With r²SCAN, we obtain for ScSmSeS2(112) in Pna2_1 an E_surf of 0.73 J m-2. Calculations on Cu16B16PoS31 in P2 with r²SCANh yield a volume of 14.3 A^3/atom. Calculations on Ti2Nb3O19P3 in P2/c with HSE06 yield a calculated direct band gap of 4.14 eV. Calculations on base-centered orthorhombic (BCO) nitinol(130) (spin-unpolarized) with r²SCAN yield an E_surf of 2.32 J m-2. With r²SCAN+rVV10, we obtain for HgMg2Te3 in Cc a volume of 33.8 A^3/atom. Calculations on KTi2O2N in P63/mmc with r²SCAN yield a shear modulus G of 102 GPa and a modulus of elasticity of 254 GPa. Calculations on Li3Sb2P3O12 in P2_1/c with r²SCAN yield a bulk modulus B0 of 44 GPa. With r²SCAN, we obtain for a neutral oxygen vacancy in Th5NiO8 in P-3m1 (O-rich limit) a formation energy of 5.91 eV.